Calculated properties

Zr₆AuZn (space group Pm-3, #200) by DFT (PBEsol) → mean density of states in a window of roughly ±0.2 eV centred on EF 1.077 states/eV per atom
Ba₂CoLiN (space group P4/mmm, #123) by BEEF-vdW → mean density of states in a window of roughly ±0.2 eV centred on EF 0.604 states/eV per atom, Voigt–Reuss–Hill shear modulus 24.05 GPa, modulus of elasticity (Hill average) 60.98 GPa, c11 79.51 GPa, c12 11.95 GPa, c13 14.04 GPa
Sr₂FeTaO₆ (space group P4/mmm, #123), +1% biaxial strain in the (001) plane by vdW-DF-cx → mean density of states in a window of roughly ±0.2 eV centred on EF 0.286 states/eV per atom, spin polarisation near the Fermi level -43.73 %, largest atomic spin magnetic moment 3.170 Bohr magnetons, energy relative to the unstrained structure 3.015 meV atom⁻¹, mean in-plane stress σ∥ (positive = tensile) 3.720 GPa
VPd2Au (space group R-3m) by hybrid DFT (HSE06) → mean density of states in a window of roughly ±0.2 eV centred on EF 0.678 states/eV per atom, mean Fermi velocity ⟨vF⟩ 5.430 10⁵ m/s, energy relative to the P4/mmm phase 54.24 meV atom⁻¹
Ru₃GaC (space group Pm-3m, #221) by hybrid DFT (HSE06) → mean density of states in a window of roughly ±0.2 eV centred on EF 0.455 states/eV per atom, Voigt–Reuss–Hill shear modulus 159.3 GPa, modulus of elasticity (Hill average) 402.7 GPa, c11 571.2 GPa, c12 140.7 GPa, c44 130.0 GPa
VCu₃ (space group P6₃/mmc, #194) by BLYP → mean density of states in a window of roughly ±0.2 eV centred on EF 0.926 states/eV per atom, largest atomic spin magnetic moment 1.937 Bohr magnetons
NiMo₅Ir₂ (space group P-4m2, #115), on the lattice of TiMo5Ir2 by MS1 → mean density of states in a window of roughly ±0.2 eV centred on EF 0.996 states/eV per atom
TiNb₂Al (space group P4₂/mmc, #131) by DFT-LDA → mean density of states in a window of roughly ±0.2 eV centred on EF 1.343 states/eV per atom
NbRu3 (space group I4/mmm), -2.4% uniaxial strain along [001] by MS1 → mean density of states in a window of roughly ±0.2 eV centred on EF 1.035 states/eV per atom, mean Fermi velocity ⟨vF⟩ 4.549 10⁵ m/s, energy relative to the unstrained structure 7.422 meV atom⁻¹, uniaxial stress (+ tensile, − compressive) -6.300 GPa
Sc₅MnPd₄ (space group P4/mmm, #123) by r2SCAN+SOC → mean density of states in a window of roughly ±0.2 eV centred on EF 0.777 states/eV per atom, largest atomic spin magnetic moment 3.761 Bohr magnetons, largest magnitude of the atomic orbital moment μL 0.007 Bohr magnetons
Ti₃Mo₅ (space group Im-3m, #229), on the lattice of V3Mo5 by r2SCAN+rVV10 → mean density of states in a window of roughly ±0.2 eV centred on EF 1.158 states/eV per atom
Pb2Sn2MgS5 (space group R3m), at 4 GPa by hybrid DFT (HSE06) → mean density of states in a window of roughly ±0.2 eV centred on EF 0.015 states/eV per atom